Calculated properties

formula & symmetry & system & method & volume per atom [Å^3/atom] \\
\hline
Ba2Sn & Pnma & +1.5% uniaxial strain along [001] & PBE & 45.1 \\